Computed values

When Y at the Σ9 (114)[1-10] symmetric tilt grain boundary in bcc Mo (one solute atom per 0.84 nm²) is calculated with PBEsol (remark: the same calculation in r2SCAN missed its lab check), the solute segregation energy to the lowest-energy site from a substitutional site in bulk Mo (negative if bound) is -2.44 eV.